First-principles data

an O vacancy near the interface of SiO2 on the polar faces of 4H-SiC (model 3), 5.2 Å into the amorphous SiO2 from interface 2, the C face, (000-1), of 4H-SiC against SiO2, at a site bonded to 2 Si; HISS (remark: one site in one model; not converged with the cell's size; the same calculation in HSE06 missed its lab check); Et − Ev (+2/0), 4H-SiC: 1.02 eV
interstitially incorporated H close to where the Al2O3 film meets the 4H-SiC(0001) substrate, depth 2.4 Å in the amorphous Al2O3 from interface 2 with the C-face (000-1) 4H-SiC, bonds to 1 O when charged +1, to 2 Al when charged -1; HSE (remark: one site in one model; one charge is only metastable; the H stays a proton, with its electrons on the stack's own atoms; its depth differs with its charge; this method missed its lab check); Et − Ev (+1/0), 4H-SiC: 3.89 eV; energy of the 4H-SiC CBM above the +1/0 transition level: -0.76 eV; (+1/0) charge transition level above the VBM of amorphous Al2O3: 6.12 eV; CTL (+1/0) depth below the a-Al2O3 CBM: -0.68 eV; Et − Ev (0/-1), 4H-SiC: -0.32 eV; energy of the 4H-SiC CBM above the 0/-1 transition level: 3.46 eV